Calculated properties

Within kinetic Monte Carlo on r2SCAN (VASP), oxygen on a monolayer of Pt on Ir(111), after 300 L of O2 at 250 K is found to have an oxygen coverage of 0.00 ML.
Li hopping along Si⁰-Si²⁺-O at a Si(001)/SiO2 interface, model B (entry 33: Si-Si 2.37 Å, Si-O-Si 143°) at +1.0% strain with charge +1 was studied in DFT-HSE06, where its formation energy relative to the atom in crystalline Si and a host with the same charge equals -1.26 eV, its energy change in the hop equals -1.64 eV and its migration barrier equals 0 eV.